DFT results

## orthorhombic intermetallic Ni2Ru7 (space group Immm)
PET-OMat-S (machine-learned potential) results
modulus of rigidity (Hill average): 141.9 GPa
VRH Young's modulus: 361.8 GPa
VRH Poisson's ratio: 0.275
speed of sound (longitudinal, polycrystalline): 6.304 km/s
transverse wave speed c_T in a polycrystalline solid: 3.512 km/s
θ_D from elastic constants: 492.2 K

## tetragonal GeSeS (space group P4/mbm)
SevenNet-l3i5 (machine-learned potential) results
modulus of rigidity (Hill average): 19.54 GPa
VRH Young's modulus: 53.24 GPa
C11: 90.39 GPa
C12: 68.50 GPa
C13: 44.69 GPa
C33: 87.83 GPa

## Cu2ZnGeTe4 (space group Aem2)
SevenNet-l3i5 (machine-learned potential) results
modulus of rigidity (Hill average): 15.38 GPa
VRH Young's modulus: 41.45 GPa
frequency of the highest optical mode at Γ in the computed cell: 208.2 1/cm
configurational energy (I-4 ordering taken as zero): 34.77 meV atom⁻¹
VRH Poisson's ratio: 0.347
speed of sound (longitudinal, polycrystalline): 3.398 km/s

## tetragonal intermetallic CoPt3Al2 (space group P4mm)
MACE-MPA-0 (machine-learned potential) results
modulus of rigidity (Hill average): 49.70 GPa
VRH Young's modulus: 136.1 GPa
C11: 256.9 GPa
C12: 117.6 GPa
C13: 153.7 GPa
C33: 198.9 GPa

## tetragonal intermetallic Pd12InSn2 (space group I4/m)
PET-OMAD-S (machine-learned potential) results
modulus of rigidity (Hill average): 48.06 GPa
VRH Young's modulus: 132.0 GPa
C11: 228.9 GPa
C12: 146.3 GPa
C13: 148.4 GPa
C33: 214.6 GPa

## SrGeCl6 (space group Fm-3m)
PBEsol+D3(BJ)-ATM results
modulus of rigidity (Hill average): 8.61 GPa
VRH Young's modulus: 23.41 GPa
C11: 73.62 GPa
C12: 4.79 GPa
C44: 1.56 GPa

## monoclinic Ta3SnC4 (tantalum tin carbide) (space group Pm)
PET-OMat-S (machine-learned potential) results
modulus of rigidity (Hill average): 58.02 GPa
VRH Young's modulus: 155.1 GPa
VRH Poisson's ratio: 0.337
speed of sound (longitudinal, polycrystalline): 4.697 km/s
transverse wave speed c_T in a polycrystalline solid: 2.332 km/s
θ_D from elastic constants: 324.8 K

## tetragonal intermetallic Mg3TiRh4 (space group P4/mmm)
PET-OMAD-S (machine-learned potential) results
modulus of rigidity (Hill average): 70.95 GPa
VRH Young's modulus: 182.3 GPa
C11: 248.0 GPa
C12: 88.03 GPa
C13: 98.80 GPa
C33: 207.0 GPa

## cubic Ca2C (calcium carbide) (space group Fm-3m)
vdW-DF-cx results
modulus of rigidity (Hill average): 29.93 GPa
VRH Young's modulus: 76.54 GPa
C11: 153.4 GPa
C12: 9.80 GPa
C44: 15.10 GPa

## tetragonal TaGeSb (space group P4/nmm)
PET-OMat-S (machine-learned potential) results
modulus of rigidity (Hill average): 71.87 GPa
VRH Young's modulus: 181.3 GPa
C11: 178.5 GPa
C12: 108.6 GPa
C13: 73.51 GPa
C33: 279.1 GPa

## monoclinic ZrTa3C2 (zirconium tantalum carbide) (space group C2/m)
PET-MAD-S 1.6 (machine-learned potential) results
modulus of rigidity (Hill average): 106.3 GPa
VRH Young's modulus: 272.3 GPa
VRH Poisson's ratio: 0.281
speed of sound (longitudinal, polycrystalline): 5.258 km/s
transverse wave speed c_T in a polycrystalline solid: 2.903 km/s
θ_D from elastic constants: 395.5 K

## LaFI2 (space group P63/mmc)
SevenNet-l3i5+D3(BJ) (machine-learned potential) results
modulus of rigidity (Hill average): 11.26 GPa
VRH Young's modulus: 29.42 GPa
C11: 69.21 GPa
C12: 31.05 GPa
C13: 7.60 GPa
C33: 28.97 GPa